First-principles data

Calculations on MnAu₂Sn₃ (No. 20) with r2SCAN yield a largest atomic magnetic moment of 4.32 μB, a μ_0M_s of 0.38 T, a magnitude of the spin polarization at the Fermi level of 7 % and an energy change from FM to the most stable non-FM ordering of 5 meV per magnetic atom.
Calculations on MgB₂C₃ (No. 15) with diffusion Monte Carlo on cohesion (with LDA's fixed nodes) yield an E_coh (DMC) of 6.21 eV atom⁻¹.
Calculations on In2Si2O7 (C2/m) with HSE06 yield a calculated minimum direct band gap of 4.79 eV and a calculated E_gap with SO coupling of 4.72 eV.
With r2SCAN+rVV10, we obtain for TlZr₃F₁₃(101̄1) surface (No. 164) (remark: perhaps lowered by a distortion) a surface energy γ of 0.38 J/m2.
With r2SCAN, we obtain for Ti₃MnFe₄Co₄AlSi₃ (No. 123) a bulk modulus K of 224 GPa.
With r2SCAN, we obtain for Ba₂SrCu₃O₇(103) surface (No. 47) a surface energy γ of 0.87 J/m2.
With HSE06, we obtain for CoF₂ (No. 136) a calculated bandgap energy of 5.03 eV.
With r2SCAN+rVV10, we obtain for KGaSe₂ (No. 15) a formation enthalpy of -1.08 eV atom⁻¹.
With r2SCAN+rVV10, we obtain for Rb6Cu2Pd7S12 (P2/m) a formation enthalpy of -0.80 eV atom⁻¹.
With r2SCAN+rVV10, we obtain for Fe₅AsN₄ (No. 1) a largest atomic magnetic moment of 3.15 μB, a μ_0M_s of 0.00 T and a magnitude of the spin polarization at the Fermi level of 0.00 %.
With r2SCAN+U, we obtain for CuFeHf2O6 (P-31m) (remark: the magnetic order is undecided) a largest atomic magnetic moment of 3.90 μB, a μ_0M_s of 0.45 T and an energy change from FM to the most stable non-FM ordering of 1 meV per magnetic atom.
Calculations on MnTiTe2 (Pbcn) with r2SCAN+rVV10 yield a net magnetic moment μ of 0.00 μB/atom.